Computed values

Calculations on the HfCs2Cl4Br2 (100) surface (C2/m) (film thickness 19.1 Å) with DFT (PBEsol) yield a surface energy of 0.10 J/m2.
With DFT (PBEsol), we obtain for the (110) surface of Ni5Ga4Al (P4/mmm) (8.2 Å film) a surface energy of 1.39 J/m2.
With hybrid DFT (HSE06), we obtain for the CoIrSrB2 (100) surface (I-4m2) (film thickness 5.6 Å) (remark: doubtful: it includes the strain energy of another functional's geometry) a surface energy of 2.11 J/m2.
Calculations on the AlCoNb (010) surface (Pnma) (film thickness 5.8 Å) with HSEsol (remark: doubtful: it includes the strain energy of another functional's geometry) yield a surface energy of 2.46 J/m2.
With hybrid DFT (HSE06), we obtain for the Al6Cu3Rh (11-20) surface (P3m1) (film thickness 4.1 Å) (remark: doubtful: it includes the strain energy of another functional's geometry) a surface energy of 1.39 J/m2.
With DFT (r2SCAN), we obtain for the Al2MnV (110) surface (F-43m) (film thickness 12.4 Å) (remark: doubtful) a surface energy of 1.10 J/m2.
With DFT (PBEsol), we obtain for the Ga2InPSb2 (010) surface (Cm) (film thickness 8.5 Å) a surface energy of 0.50 J/m2.
Calculations on the WV8 (100) surface (I4/mmm) (film thickness 8.9 Å) with SG4 (remark: doubtful: it includes the strain energy of another functional's geometry) yield a surface energy of 2.86 J/m2.
Calculations on the In2Te (100) surface (C2/m) (film thickness 12.5 Å) with mBEEF (remark: doubtful: it includes the strain energy of another functional's geometry) yield a surface energy of 0.21 J/m2.
Calculations on the (110) surface of Ba5AuAg4 (P4/mmm) (8.5 Å film) with r2SCAN+rVV10 yield a surface energy of 0.61 J/m2.
With hybrid DFT (HSE06), we obtain for the LaLuO2 (11-20) surface (R-3m) (film thickness 6.7 Å) (remark: doubtful: it includes the strain energy of another functional's geometry) a surface energy of 1.41 J/m2.
Calculations on the Ag2Y3Si4 (010) surface (C2/m) (film thickness 6.3 Å) with hybrid DFT (HSE06) (remark: doubtful: it includes the strain energy of another functional's geometry) yield a surface energy of 1.28 J/m2.
With EAM (force field), we obtain for the (10-10) surface of Cu5Al (P-62m) (7.6 Å film) a surface energy of 1.53 J/m2.
With hybrid DFT (HSE06), we obtain for the HgK2GeSe4 (100) surface (I-42m) (film thickness 15.9 Å) a surface energy of 0.17 J/m2.
With PET-MAD-S 1.6 (machine-learned potential), we obtain for the (010) surface of NaSnF2Cl (P21/m) (9.9 Å film) a surface energy of 0.24 J/m2.
With DFT (r2SCAN), we obtain for the Cu3Pt (11-20) surface (R-3m) (film thickness 4.0 Å) a surface energy of 1.94 J/m2.